r2SCAN+rVV10 predicts that LiSrGdSe3 (C2/m, monoclinic) has a ⟨q_Bader⟩(Li) of 0.90 e, a ⟨q_Bader⟩(Sr) of 1.52 e, a ⟨q_Bader⟩(Gd) of 1.85 e and a ⟨q_Bader⟩(Se) of -1.42 e.
r2SCAN+rVV10 predicts that C10H5IO3 (P-1, triclinic) has an E(VB) − E(VB−1) of 0.35 eV.
r2SCAN+rVV10 predicts that CdTe (P42/mnm) has an E(VB) − E(VB−1) of 0.00 eV.
r²SCAN predicts that Sr2Rh3IrGe4 (P-4m2) has a spectral reflectance R(λ) at 450 nm of 44 %, a spectral reflectance R(λ) at 550 nm of 41 %, a spectral reflectance R(λ) at 633 nm of 45 % and a spectral reflectance R(λ) at 650 nm of 47 %.
r²SCAN predicts that Dy2OS2 (P2_1/c, monoclinic) has a m_h at 13° to [001] of 0.50 m0, an effective mass of holes at 13° to the bc-plane normal of 2.5 m0 and a hole effective mass along b of 2.7 m0.
r²SCAN predicts that Y2RhZn6 (P-3m1, trigonal) has a principal EFG component V_zz at the Y site of 2.63 ×10²¹ V/m², an asymmetry parameter of the electric field gradient at Y of 0.00, a principal EFG component V_zz at the Rh site of 3.21 ×10²¹ V/m², an asymmetry parameter of the electric field gradient at Rh of 0.00, a principal EFG component V_zz at the Zn site of -3.22 ×10²¹ V/m² and an asymmetry parameter of the electric field gradient at Zn of 0.13.
r2SCAN+rVV10 gives Rb2AgYCl6 (P2_1/c, monoclinic) a principal EFG component V_zz at the Y site of 0.47 ×10²¹ V/m² and an asymmetry parameter of the electric field gradient at Y of 0.64.
r²SCAN predicts that La2Rh4Ge3Sb (P-4m2, tetragonal) (remark: metallic, and in good metals electrons carry most of the heat) has a Pugh's ratio B/G of 2.83, a compressional wave velocity of 4.76 km/s, a transverse sound velocity of 2.33 km/s, an average sound velocity of 2.62 km/s, a θ_D of 291 K and an amorphous limit of the lattice thermal conductivity of 0.73 W/m-K.
r2SCAN+U gives CaMn8O16 (Pc, monoclinic) an electron effective mass of 8.70 m0.
r2SCAN+U+rVV10 predicts that CsCo2AsBr8 (R-3, rhombohedral) has an energy above hull (E_hull) of 83 meV atom⁻¹ and a ρ of 4.40 g/cm3.
r²SCAN predicts that Sr2CaSi6 (P6/mmm, hexagonal) has a CIELAB lightness L* of 78, an a* (CIELAB colour) of 6, a b* coordinate in CIELAB colour space of 35 and a C* value in CIELAB color space of 35.
r2SCAN+rVV10 gives PuBr3-type dysprosium chloride an elastic stiffness constant C11 of 102 GPa, an elastic stiffness constant C12 of 17.0 GPa, an elastic stiffness constant C13 of 38.2 GPa, an elastic stiffness constant C22 of 29.0 GPa, an elastic stiffness constant C23 of 10.2 GPa and an elastic stiffness constant C33 of 90.4 GPa.
r²SCAN gives MgHfCo4 (F-43m) a plasma energy ħω_p of 4.01 eV, a root mean square (RMS) electron velocity on the Fermi surface of 2.58 ×10⁵ m/s, a ρ_0λ product of 9.30 ×10⁻¹⁶ Ω m² and a transport spin polarisation of 27 %.
r2SCAN+rVV10 shifted to the HSE06 gap predicts that RbPt2Se3 (R-3m, rhombohedral) has a refractive index for 589 nm light polarised normal to the c axis of 4.38 and a refractive index n_c at 589 nm of 2.65.
r2SCAN+U predicts that Na2NiSi4O10 (P-1, triclinic) has an elastic stiffness constant C44 of 32.6 GPa, an elastic stiffness constant C55 of 39.6 GPa, an elastic stiffness constant C66 of 40.3 GPa, an elastic stiffness constant C14 of 3.2 GPa, an elastic stiffness constant C15 of -11.4 GPa and an elastic stiffness constant C16 of -8.1 GPa.
r2SCAN+U predicts that MnAlGeO5 (Pnnm, orthorhombic) has a Pugh's ratio B/G of 1.93, a compressional wave velocity of 7.29 km/s, a transverse sound velocity of 4.04 km/s, an average sound velocity of 4.50 km/s, a θ_D of 582 K and an amorphous limit of the lattice thermal conductivity of 1.6 W/m-K.